Simulation summary

Q: What does hybrid DFT (HSE06) give for Sm$_{3}$AuO$_{6}$ [P$\bar{1}$, No. 2] (remark: 4f levels left out)?
A: The computed band gap is 3.47 eV.

Q: What does hybrid DFT (HSE06) give for EuCO$_{3}$ [Pnma, No. 62]?
A: The computed band gap is 2.57 eV.

Q: What does DFT (r2SCAN) give for Ba$_{3}$CoO$_{5}$ [I4/mcm, No. 140]?
A: The computed band gap is 0.68 eV.

Task: estimate the hybrid DFT (HSE06) result for CsErTe$_{2}$ [P6$_{3}$/mmc, No. 194] (remark: 4f levels left out).
Answer: computed band gap 1.96 eV

Q: What does DD-RSH-CAM with spin-orbit coupling give for Ga$_{4}$GeSb$_{2}$Te [I$\bar{4}$2m, No. 121]?
A: The computed band gap is 0.68 eV.

Q: What does HSE06+D3 give for Li$_{9}$NS$_{3}$ [Pm$\bar{3}$m, No. 221]?
A: The computed band gap is 3.49 eV.

Task: estimate the r²SCANh result for Ca$_{3}$MoO$_{6}$ [P2$_{1}$/c, No. 14].
Answer: computed band gap 3.63 eV

Q: What does DFT (r2SCAN) give for Ba$_{3}$ZnAl$_{4}$ [Pmmn, No. 59]?
A: The computed band gap is 0.00 eV.

Task: estimate the DFT (PBEsol) result for SrLaTe$_{2}$ [R$\bar{3}$m, No. 166].
Answer: computed band gap 0.00 eV

Task: estimate the HSEsol result for InAsO$_{3}$ [Pnma, No. 62].
Answer: computed band gap 3.36 eV

Q: What does hybrid DFT (HSE06) give for AgAl$_{5}$S$_{8}$ [P$\bar{4}$, No. 81]?
A: The computed band gap is 2.88 eV.

Q: What does hybrid DFT (HSE06) give for Bi2Ga2Al2O9 [Pbam]?
A: The computed band gap is 4.16 eV.

As measured, Ga0.5In0.5P (alloy, F-43m) has a band gap of 1.9 eV (298 K, direct, disordered, lattice-matched to GaAs, spectroscopic ellipsometry).
Q: What does hybrid DFT (HSE06) give for CuAu-ordered InGaP2 [P-4m2]?
A: The computed band gap is 1.75 eV.

Q: What does hybrid DFT (HSE06) give for Mg$_{3}$Mn$_{5}$O$_{4}$(BO$_{3}$)$_{4}$ [P1, No. 1]?
A: The computed band gap is 1.95 eV.

Task: estimate the an optimally tuned hybrid with spin-orbit coupling result for CuGa$_{3}$P$_{2}$Se$_{2}$ [P$\bar{4}$m2, No. 115].
Answer: computed band gap 1.72 eV

Q: What does hybrid DFT (HSE06) give for AlThSbO$_{6}$ [P312, No. 149]?
A: The computed band gap is 5.75 eV.

Task: estimate the HSEsol result for TbTiO3F [P21/c] (remark: 4f levels left out).
Answer: computed band gap 5.01 eV

Task: estimate the hybrid DFT (HSE06) result for Ba3PtO4 [I4/mmm].
Answer: computed band gap 3.05 eV

Task: estimate the vdW-DF-cx result for Y$_{2}$SeS$_{2}$ [Pnma, No. 62].
Answer: computed band gap 0.51 eV

Task: estimate the r²SCANh result for FeIrO$_{4}$ [I4$_{1}$md, No. 109].
Answer: computed band gap 0.70 eV

Q: What does hybrid DFT (HSE06) give for Pr$_{3}$O$_{4}$I [Cmcm, No. 63] (remark: 4f levels left out)?
A: The computed band gap is 5.33 eV.

Task: estimate the hybrid DFT (HSE06) result for TlSbF$_{6}$ [R$\bar{3}$, No. 148].
Answer: computed band gap 5.41 eV

Measurements on NaH3Se2O6 (P21/c) find an optical gap of 4.9 eV (single crystal, 298 K, approximate value, optical absorption edge).
Q: What does hybrid DFT (HSE06) give for NaH$_{3}$Se$_{2}$O$_{6}$ [P2$_{1}$/c, No. 14]?
A: The computed band gap is 5.72 eV.

Q: What does hybrid DFT (HSE06) give for Ga$_{2}$SiO$_{5}$ [I4$_{1}$/amd, No. 141]?
A: The computed band gap is 5.62 eV.

Task: estimate the HSEsol result for NaSrSnNbO$_{6}$ [F$\bar{4}$3m, No. 216].
Answer: computed band gap 5.14 eV

Task: estimate the r²SCAN+rVV10 result for BaAu$_{2}$SiSe$_{4}$ [I222, No. 23].
Answer: computed band gap 0.90 eV

Q: What does DFT (r2SCAN) give for Ag$_{2}$CuCoO$_{4}$ [P2/m, No. 10]?
A: The computed band gap is 0.17 eV.

Task: estimate the an optimally tuned hybrid with spin-orbit coupling result for AgReO$_{4}$ [I4$_{1}$/a, No. 88].
Answer: computed band gap 4.70 eV

Q: What does DFT (r2SCAN) give for SrBi6V4O20 [P-1]?
A: The computed band gap is 3.16 eV.

Task: estimate the hybrid DFT (HSE06) result for SrTe$_{3}$O$_{8}$ [C2/c, No. 15].
Answer: computed band gap 4.03 eV

Q: What does DFT (r2SCAN) give for Ru4Rh5 [R-3m]?
A: The computed band gap is 0.00 eV.

Q: What does r²SCANh give for Mg30CdZnO32 [P4/mmm]?
A: The computed band gap is 5.73 eV.